Computed values

DFT-r2SCAN gives Ca2Rh5GaSi2 (space group P4/mbm) a number of electrons in occupied 4d states per Rh atom of 8.6, a mean energy of the filled rhodium 4d states measured from the Fermi level of -2.74 eV, a number of electrons in occupied 4s states per Ga atom of 1.2, a mean energy of the filled gallium 4s states measured from the Fermi level of -7.02 eV, a number of electrons in occupied 4p states per Ga atom of 2.3 and a mean energy of the filled gallium 4p states measured from the Fermi level of -3.14 eV.

DFT-r2SCAN predicts that KLu2CuS4 (space group Cmcm) has a number of electrons in occupied 3p states per K atom of 6.0, a K 3p-band center vs. VBM (occupied states) of -13.60 eV, a number of electrons in occupied 5d states per Lu atom of 1.9, a number of electrons in occupied 4f states per Lu atom of 14, a Lu 4f-band center vs. VBM (occupied states) of -4.87 eV and a number of electrons in occupied 3d states per Cu atom of 9.7.

r2SCAN+rVV10 gives Sr3AsP2 (space group P-62m) a number of electrons in occupied 4s states per As atom of 1.7, an As 4s-band center vs. VBM (occupied states) of -10.11 eV, a number of electrons in occupied 4p states per As atom of 4.4, an As 4p-band center vs. VBM (occupied states) of -1.99 eV, a number of electrons in occupied 3p states per P atom of 4.5 and a P 3p-band center vs. VBM (occupied states) of -2.09 eV.

DFT-r2SCAN gives HfZr2Pd4As4 (space group Pm) a number of electrons in occupied 5d states per Hf atom of 3.0, a mean energy of the filled hafnium 5d states measured from the Fermi level of -3.16 eV, a number of electrons in occupied 4d states per Zr atom of 3.0, a mean energy of the filled zirconium 4d states measured from the Fermi level of -2.96 eV, a number of electrons in occupied 4d states per Pd atom of 9.2 and a mean energy of the filled palladium 4d states measured from the Fermi level of -3.70 eV.

DFT-r2SCAN gives Au8Ga (space group I4/mmm) a number of electrons in occupied 5d states per Au atom of 9.7, a mean energy of the filled gold 5d states measured from the Fermi level of -4.51 eV, a number of electrons in occupied 4s states per Ga atom of 1.5, a mean energy of the filled gallium 4s states measured from the Fermi level of -6.55 eV, a number of electrons in occupied 4p states per Ga atom of 2.4 and a mean energy of the filled gallium 4p states measured from the Fermi level of -4.47 eV.

DFT-r2SCAN predicts that V3Cr2Ga2 (space group C2/m) has a number of electrons in occupied 3d states per V atom of 3.9, a mean energy of the filled vanadium 3d states measured from the Fermi level of -1.55 eV, a number of electrons in occupied 3d states per Cr atom of 5.1, a mean energy of the filled chromium 3d states measured from the Fermi level of -1.97 eV, a number of electrons in occupied 4s states per Ga atom of 1.1 and a mean energy of the filled gallium 4s states measured from the Fermi level of -7.13 eV.

DFT-r2SCAN predicts that Pd2PtSn8 (space group P-1) has a number of electrons in occupied 5p states per Sn atom of 2.4 and a mean energy of the filled tin 5p states measured from the Fermi level of -3.18 eV.

r2SCAN+U gives Fe2Sc2O7 (space group Fd-3m) a number of electrons in occupied 3d states per Fe atom of 5.6, a mean energy of the filled iron 3d states measured from the Fermi level of -6.37 eV, a number of electrons in occupied 3d states per Sc atom of 1.1, a mean energy of the filled scandium 3d states measured from the Fermi level of -3.61 eV, a number of electrons in occupied 2p states per O atom of 5.0 and a mean energy of the filled oxygen 2p states measured from the Fermi level of -3.42 eV.

r2SCAN+rVV10 gives Na2AcPuTe4 (space group P2/m) a number of electrons in occupied 6d states per Ac atom of 1.9, a number of electrons in occupied 5f states per Ac atom of 0.4, an Ac 5f-band center vs. VBM (occupied states) of -2.55 eV, a number of electrons in occupied 6d states per Pu atom of 2.1, a number of electrons in occupied 5f states per Pu atom of 5.3 and a Pu 5f-band center vs. VBM (occupied states) of -0.89 eV.

r2SCAN+rVV10 predicts that CdC2O2N2H6I2 (space group P-1) has a number of electrons in occupied 2p states per N atom of 4.1, a N 2p-band center vs. VBM (occupied states) of -6.31 eV, a number of electrons in occupied 1s states per H atom of 0.6, a H 1s-band center vs. VBM (occupied states) of -7.88 eV, a number of electrons in occupied 5p states per I atom of 5.6 and an I 5p-band center vs. VBM (occupied states) of -1.27 eV.

r2SCAN+U+rVV10 gives Ca3Mn5Cl16 (space group Cm) a number of electrons in occupied 3d states per Mn atom of 5.2, a Mn 3d-band center vs. VBM (occupied states) of -2.67 eV, a number of electrons in occupied 3p states per Cl atom of 5.7 and a Cl 3p-band center vs. VBM (occupied states) of -2.19 eV.

r2SCAN+U predicts that KCeF4 (space group Pnma) has a number of electrons in occupied 2p states per F atom of 5.6 and a F 2p-band center vs. VBM (occupied states) of -5.26 eV.

r2SCAN+rVV10 predicts that Pt2IrTe6 (space group C2/m) has a number of electrons in occupied 5d states per Pt atom of 8.9, a mean energy of the filled platinum 5d states measured from the Fermi level of -4.09 eV, a number of electrons in occupied 5d states per Ir atom of 8.1, a mean energy of the filled iridium 5d states measured from the Fermi level of -2.74 eV, a number of electrons in occupied 5s states per Te atom of 1.9 and a mean energy of the filled tellurium 5s states measured from the Fermi level of -11.58 eV.

DFT-r2SCAN gives Ac2SeO6 (space group Fm-3m) a number of electrons in occupied 6d states per Ac atom of 1.0, an Ac 6d-band center vs. VBM (occupied states) of -2.32 eV, a number of electrons in occupied 5f states per Ac atom of 0.4, an Ac 5f-band center vs. VBM (occupied states) of -1.98 eV, a number of electrons in occupied 4p states per Se atom of 1.4 and a Se 4p-band center vs. VBM (occupied states) of -5.49 eV.

DFT-r2SCAN predicts that Ti3NiRh2GaAl2 (space group Amm2) has a number of electrons in occupied 3d states per Ti atom of 2.8, a mean energy of the filled titanium 3d states measured from the Fermi level of -2.10 eV, a number of electrons in occupied 3d states per Ni atom of 8.9, a mean energy of the filled nickel 3d states measured from the Fermi level of -2.31 eV, a number of electrons in occupied 4d states per Rh atom of 8.3 and a mean energy of the filled rhodium 4d states measured from the Fermi level of -3.28 eV.

DFT-r2SCAN predicts that CaLaPd2Cu2 (space group P-3m1) has a number of electrons in occupied 5d states per La atom of 2.1, a mean energy of the filled lanthanum 5d states measured from the Fermi level of -2.55 eV, a number of electrons in occupied 4f states per La atom of 0.2, a mean energy of the filled lanthanum 4f states measured from the Fermi level of -2.22 eV, a number of electrons in occupied 4d states per Pd atom of 9.5 and a mean energy of the filled palladium 4d states measured from the Fermi level of -3.09 eV.